- anatase TiO₂ (I4₁/amd, No. 141), vacancy on the Ti sublattice, net spin 1 μB at charge -1 and 0 μB at charge -2, in a metastable form at charge -2: HISS + one-dimensional multiphonon theory with HSE06 coupling (remark: one charge is never the lowest (negative U); the host also self-traps holes; from an extrapolated curve; other routes probably dominate; such values missed their lab check badly, and real capture can be far faster) direct multiphonon-emission cross section for valence-band hole capture at 300 K, q = -2 6e-17 cm²
- Si, pair made of Bi on a lattice site and Au on a lattice site, net spin 0 μB at charge 0 and 1 μB at charge -1: HISS + one-dimensional multiphonon theory with HSE06 coupling (remark: the spin is unsure; other routes probably dominate; such values missed their lab check badly, and real capture can be far faster) direct multiphonon electron capture cross-section at 300 K, charge state 0 4.9e-21 cm²
- 3C-SiC, C self-interstitial, net spin 1 μB at charge +1 and 2 μB at charge 0: r²SCAN + one-dimensional multiphonon theory with HSE06 coupling (remark: the spin is unsure; the carrier changes its orbital on the way; from an extrapolated curve; other routes probably dominate; such values missed their lab check badly, and real capture can be far faster) direct multiphonon-emission cross section for valence-band hole capture at 300 K, q = 0 3.7e-18 cm²
- beta-Ga₂O₃ (C2/m, No. 12), P atom occupying an O lattice site, on the O site with 3 Ga neighbours at a mean 1.91 Å, net spin 1 μB at charge +2 and 0 μB at charge +1, in a metastable form at charge +1: HSE06 + one-dimensional multiphonon theory (remark: one charge is never the lowest (negative U); other routes probably dominate; such values missed their lab check badly, and real capture can be far faster) direct multiphonon electron capture cross-section at 300 K, charge state +2 1.2e-16 cm², direct multiphonon electron capture cross-section at 150 K, charge state +2 7e-17 cm², direct multiphonon electron capture cross-section at 450 K, charge state +2 2.2e-16 cm², nonradiative electron capture coefficient at 300 K, direct multiphonon emission, for a center initially in charge state +2 2.7e-09 cm³/s, E_a of the electron capture cross section around 300 K, defect initially in charge state +2 0.03 eV
- baddeleyite-type HfO₂, pair made of a H interstitial defect and a Ti atom occupying a Hf lattice site, net spin 0 μB at charge -1 and 1 μB at charge -2, in a metastable form at charge -1: DD-r²SCAN + one-dimensional multiphonon theory with HSE06 coupling (remark: one charge is never the lowest (negative U); the pair isn't bound at some charges; depends on where the coupling is taken; such values missed their lab check badly, and real capture can be far faster) direct multiphonon electron capture cross-section at 300 K, charge state -1 2.5e-20 cm²
- bixbyite In₂O₃ (Ia3̄, No. 206), Mn atom occupying an In lattice site, on the In site with 6 O neighbours at a mean 2.19 Å, net spin 3 μB at charge +1 and 4 μB at charge 0, in a metastable form at charge +1: HSE06 + one-dimensional multiphonon theory (remark: the host also self-traps holes; such values missed their lab check badly, and real capture can be far faster) direct multiphonon-emission cross section for valence-band hole capture at 300 K, q = 0 5.3e-16 cm², direct multiphonon-emission cross section for valence-band hole capture at 150 K, q = 0 5.7e-16 cm², direct multiphonon-emission cross section for valence-band hole capture at 450 K, q = 0 5.2e-16 cm², hole capture coefficient C_p at 300 K by direct multiphonon capture, initial charge state 0 2.8e-09 cm³/s, apparent activation energy E_σ for hole capture at charge 0, from the cross-section near 300 K 0.00 eV
- monoclinic ZrO₂ (P2₁/c, No. 14), Bi atom occupying a Zr lattice site, net spin 0 μB at charge +1 and 1 μB at charge 0: r²SCAN + one-dimensional multiphonon theory with HSE06 coupling (remark: one charge is never the lowest (negative U); the host also self-traps holes; other routes probably dominate; depends on where the coupling is taken; such values missed their lab check badly, and real capture can be far faster) direct multiphonon-emission cross section for valence-band hole capture at 300 K, q = 0 7.2e-18 cm²
- GaAs, pair made of a vacancy on the As sublattice and a Ga antisite on the As site, net spin 0 μB at charge +1 and 1 μB at charge 0, in a metastable form at charge 0: HISS + one-dimensional multiphonon theory with HSE06 coupling (remark: from an extrapolated curve; other routes probably dominate; such values missed their lab check badly, and real capture can be far faster) direct multiphonon electron capture cross-section at 300 K, charge state +1 3.2e-15 cm²